Calculated properties

## InGaAl2Se6 [R3, #146], -1.2% (0001) biaxial strain
PBE results
strain energy: 3.073 meV per atom
mean in-plane normal stress in the tension-positive convention: -1.760 GPa

## KBiZr2O6 [Pmm2, #25], uniaxial [010] strain of +2.4%
MACE-MPA-0 (machine-learned potential) results
strain energy: 3.881 meV per atom
σ (uniaxial, tension positive): 3.349 GPa

## Al4Te2SeS [P3m1, #156], -3% (0001) biaxial strain
PBE+D3(BJ) results
strain energy: 16.18 meV per atom
mean in-plane normal stress in the tension-positive convention: -3.380 GPa

## Pt3NiAl4 [R3], +0.5% biaxial strain in the (0001) plane
PET-OMAD-S (machine-learned potential) results
strain energy: 0.600 meV per atom
mean in-plane normal stress in the tension-positive convention: 1.378 GPa

## AgPd [P3m1, #156], -1.2% (11-20) biaxial strain
PET-OMat-S (machine-learned potential) results
strain energy: 2.611 meV per atom
mean in-plane normal stress in the tension-positive convention: -2.081 GPa

## HfNbTi2O8 [Cm], +0.75% biaxial strain in the (001) plane
PBE results
strain energy: 1.412 meV per atom
mean in-plane normal stress in the tension-positive convention: 2.284 GPa

## ordered Ge0.2Si0.8C [Cm, #8], uniaxial [010] strain of -1.5%
PET-OMAD-S (machine-learned potential) results
strain energy: 3.217 meV per atom
σ (uniaxial, tension positive): -6.454 GPa

## SnPtS2Se2 [Pm, #6], uniaxial [010] strain of -1.2%
MACE-MPA-0+D3(BJ) (machine-learned potential) results
strain energy: 1.036 meV per atom
σ (uniaxial, tension positive): -1.271 GPa